DFT results

formula & space group & system & theory & remark & result \\
\hline
Ni6BSi2 & P31m & neutral Ni vacancy (12-fold site), 27-atom cell & HSE12 & - & near-Fermi-level density of states (DOS, window half-width ≈ 0.4 eV) 0.255 states/eV per atom \\
AgZr$_{4}$ & I4/mmm & - & OFR2 & - & near-Fermi-level density of states (DOS, window half-width ≈ 0.4 eV) 1.020 states/eV per atom \\
Nb$_{2}$CSe$_{2}$ & P$\bar{3}$m1 & - & HSE06 & - & near-Fermi-level density of states (DOS, window half-width ≈ 0.4 eV) 0.213 states/eV per atom \\
AlRuMnTi & F$\bar{4}$3m & zinc replacing manganese, 1/8 substitution & HSE06 & - & near-Fermi-level density of states (DOS, window half-width ≈ 0.4 eV) 0.338 states/eV per atom; spin polarization ratio near the Fermi energy 42.30 %; net spin magnetic moment per cell 26.91 Bohr magnetons; largest local magnetic moment (spin contribution) 4.136 Bohr magnetons \\
MnFe4CoNi2 & P2/m & - & PBEsol & doubtful & near-Fermi-level density of states (DOS, window half-width ≈ 0.4 eV) 1.135 states/eV per atom; spin polarization ratio near the Fermi energy -2.69 %; largest local magnetic moment (spin contribution) 2.301 Bohr magnetons \\
InAl$_{2}$Fe$_{3}$Co$_{6}$ & Immm & - & r²SCAN & - & near-Fermi-level density of states (DOS, window half-width ≈ 0.4 eV) 0.491 states/eV per atom; spin polarization ratio near the Fermi energy -25.16 %; VRH shear modulus G 102.2 GPa; VRH Young's modulus 258.9 GPa; largest local magnetic moment (spin contribution) 2.996 Bohr magnetons; energy of mixing ΔE$_{mix}$ (reference states: Co$_{2}$FeAl and Co$_{2}$FeIn, both in space group Fm$\bar{3}$m) 14.02 meV per atom \\
Ta2PtAl3 & R-3m & - & HSE12 & - & near-Fermi-level density of states (DOS, window half-width ≈ 0.4 eV) 0.330 states/eV per atom \\
La2Au3AgSi4 & P-4m2 & - & PBEsol & - & near-Fermi-level density of states (DOS, window half-width ≈ 0.4 eV) 0.322 states/eV per atom \\